Calculated properties

(110)-oriented Pd₅Ag₄Zn surface (P4/mmm), 6.0 Å thin film by HSE12 => calculated band gap 0.0 eV